Computed values

formula; symmetry; system; method; remark; result; measured
Al5AgW2Ti; Fmm2, No. 42; (010) slab, 6.7 Å thick; r2SCAN+rVV10; -; N(E) within ~0.2 eV of EF 0.787 states/eV per atom; -
orthorhombic LuFeO3; Pnma; (001) surface, 10.1 Å film; DFT-PBEsol; doubtful; surface energy σ 1.19 J/m2; -
AuPt2Te3; P-3m1, No. 164; sulfur at the tellurium position, on 1 of 18 sublattice sites; HSE12; -; N(E) within ~0.4 eV of EF 0.248 states/eV per atom; -
LiRhSe2; P-3m1; (10-10) surface, 6.5 Å film; DFT-PBEsol; -; work function Φ 5.28 eV; -
BaSrAu2AsP; C2221; -; optPBE-vdW; doubtful: it includes the strain energy of another functional's geometry; alloy formation enthalpy from the I-4m2 parent compounds BaSrAu2P2 and BaSrAu2As2 2.851 meV/atom; -
Mo3Nb2Ti; Cmm2, No. 35; (010) slab, 6.8 Å thick; DFT-r2SCAN; -; "mean nearest-neighbour (NN) spacing 2.713 Å; film thickness measured between the outermost atomic centers 4.606 Å; minimum interatomic distance 2.664 Å"; -
Ti2CeO6; P-31m, No. 162; neutral titanium vacancy defect, 27 atoms per supercell; DFT-PBEsol; -; "computed maximum bandgap in the neighbourhood of the Fermi energy 1.276 eV; computed gap between the highest occupied and lowest unoccupied levels 0.000 eV"; undoped Ti2CeO6 (C2/m): band gap = 2.7 eV
In4Cu; C2/m, No. 12; neutral nitrogen at an interstitial site, 30-atom supercell, In-rich conditions; PET-OMAD-S (machine-learned potential); -; formation enthalpy 1.16 eV; -
CaPtGe; P-62m; -; DFT-r2SCAN; -; "a-axis length 7.082 Å; c-axis length 4.032 Å; density 8.756 g/cc; mean nearest-neighbour (NN) spacing 2.765 Å; minimum interatomic distance 2.683 Å"; -
InPt2Ba5; Fmmm, No. 69; cadmium at the indium position, on 1 of 4 sublattice sites; PET-OMAD-S (machine-learned potential); -; substitution energy E_sub 0.43 eV; -
Hf3Zr2C4N; R-3m; S substituting for N, 1 in 4; DFT-r2SCAN; -; N(E) within ~0.4 eV of EF 0.188 states/eV per atom; -
YbCsS2; R-3m, No. 166; (11-20) slab, 7.9 Å thick; SCAN+rVV10; doubtful: it includes the strain energy of another functional's geometry; surface energy σ 0.63 J/m2; -
Nb6CN2; P-31m, No. 162; (10-10) slab, 4.6 Å thick; DFT-PBEsol; -; work function Φ 3.54 eV; -
TaCr2; Fd-3m; Mo substituting for Cr, 1 in 16; MACE-MPA-0 (machine-learned potential); -; substitution energy E_sub 0.31 eV; -
LiAgIn4Se6I2; P1; -; DFT-PBEsol; -; mean Li–neighbor distance (4 nearest neighbors) 2.582 Å; -
CuCaBN; P4/nmm, No. 129; lead at the calcium position, on 1 of 8 sublattice sites; SevenNet-0 (machine-learned potential); doubtful: it relaxed to a cell whose proportions differ from the given one's by over 8%; substitution energy E_sub 3.79 eV; -